Computed values

HSE06 gives the H interstitial (H_i) in tetragonal PTO a distance from the H atom to its nearest neighbour, O (charge +1) of 0.97 Å, a distance from the H atom to its nearest neighbour, O (charge 0) of 0.97 Å and a distance from the H atom to its nearest neighbour, Ti (charge -1) of 1.66 Å.